First-principles data

We ran DD-RSH-CAM on Ag on Ba's site in BaYAgSe3 (Cmcm) and found that its E(0/−1) - E_VBM is 0.03 eV and its E_CBM - E(0/−1) is 2.36 eV.